We ran rev-vdW-DF2 on substitutional Ga on the Se site in freestanding 2H-MoSe2 monolayer (remark: a lower bound, as the guest's own compounds aren't counted; not checked against measurements) and found that its E_f(q = 0), Mo-rich, μ_Ga = μ(solid Ga) is 2.17 eV and its E_f(q = 0), Se-rich, μ_Ga = μ(solid Ga) is 3.09 eV.
When P on S's site beside a vacancy of S in the same plane in free-standing monolayer 2H-WS2 is calculated with HSE06 (remark: not checked against measurements), the formation energy when neutral (from black P and α-S) is 5.12 eV.
We ran HSE06 on (W_Se–V_Se) pair, both in one Se plane, in free-standing trigonal-prismatic (2H) monolayer WSe2 (remark: not checked against measurements) and found that its formation energy when neutral (from bcc W and solid Se) is 8.51 eV, its formation energy at q = 0 under tungsten-rich conditions is 6.57 eV and its formation energy at q = 0 under selenium-rich conditions is 10.46 eV.
We ran HSE06 on N on S's site in free-standing monolayer MoS2 (2H) under 4% biaxial tension (remark: not checked against measurements) and found that its E_form (neutral) relative to the isolated N2 molecule and α-S is 2.54 eV.
We ran r2SCAN+rVV10 on an adatom of P on free-standing monolayer 2H-MoTe2 (remark: not checked against measurements) and found that its formation energy when neutral (from black P) is 2.86 eV.
We ran r2SCAN+rVV10 on substitutional defect As_Se in an unsupported InSe sheet one monolayer thick (remark: not checked against measurements) and found that its formation energy in the 0 charge state from solid As and solid Se is 1.90 eV.